Calculated properties

SnHgS2 [R3m] by PBE (remark: doubtful: it includes the strain energy of another functional's geometry) => formation energy per atom -0.32 eV/atom
palladium manganese silicide PdMnSi [P6̄2m] by PBEsol => formation energy per atom -0.39 eV/atom
cesium thallium vanadium phosphide Cs₄TlVP₄ [I222] by PBEsol (remark: doubtful: it includes the strain energy of another functional's geometry) => formation energy per atom -0.34 eV/atom
Sc₂Ge₂Se₅ [P3̄m1] by r²SCAN (remark: doubtful: it includes the strain energy of another functional's geometry) => formation energy per atom -1.11 eV/atom
gold bismuth chloride AuBiCl₄ [Cmmm] by LDA (remark: doubtful: it includes the strain energy of another functional's geometry) => formation energy per atom -0.76 eV/atom
hafnium cobalt nickel silicide HfCo₂NiSi₄ [Pm] by r²SCAN (remark: doubtful: it includes the strain energy of another functional's geometry) => formation energy per atom -0.27 eV/atom
AgIn2Ge2 [I41/amd] by PBE => formation energy per atom 0.17 eV/atom
CeHf [R-3m] by PET-OMat-S (machine-learned potential) => formation energy per atom 0.17 eV/atom
CsKH6GeO6 [R3] by PBE => formation energy per atom -1.30 eV/atom
ordered K₀.₅Li₀.₅Ti₂O₄ [F4̄3m] by MACE-MPA-0 (machine-learned potential) => formation energy per atom -2.82 eV/atom
ordered Si₀.₅Ge₀.₅ [P3m1] by WC => formation energy per atom 0.02 eV/atom
Cu2In2SeS3 [C2] by r²SCAN => formation energy per atom -0.63 eV/atom
intermetallic Ag₃Cu₂PdSn₂ [R3m] by MACE-MPA-0 (machine-learned potential) => formation energy per atom 0.00 eV/atom
ordered Ta₀.₄Nb₀.₆N [R3̄m] by LDA => formation energy per atom -1.59 eV/atom
LiBiO3 [R-3c] by PBEsol => formation energy per atom -1.28 eV/atom
BaSiO₂S [P4/mmm] by PBE => formation energy per atom -1.58 eV/atom
cesium silver chloride CsAgCl₂ [P3̄m1] by PBEsol => formation energy per atom -1.14 eV/atom
intermetallic PtRh₂Ni₃Al₆ [Pmm2] by PBEsol => formation energy per atom -0.84 eV/atom
ordered In₀.₆Ga₀.₂Al₀.₂P [R3m] by MACE-MPA-0+D3(BJ) (machine-learned potential) => formation energy per atom -0.27 eV/atom
tantalum diarsenide [I4/mmm] by LDA => formation energy per atom -0.33 eV/atom
Sc5Al3N8 [Pm] by PBE => formation energy per atom -1.57 eV/atom
MoTaS₂Te₂ [P3m1] by PBE+D3(BJ) => formation energy per atom -0.66 eV/atom
intermetallic FeCoMn₂ [Fm3̄m] by PBEsol (remark: doubtful) => formation energy per atom 0.06 eV/atom
c-zirconium(IV) oxide by PBEsol => formation energy per atom -3.57 eV/atom; vs lab value: ZrO2 (monoclinic, P21/c): formation enthalpy -261.5 kcal/mol, or -3.78 eV/atom (298 K)